K₂SiN₂ (space group Ibam)
functional: the RPA on formation and cohesion (on r2SCAN's orbitals)
RPA formation energy: -0.65 eV per atom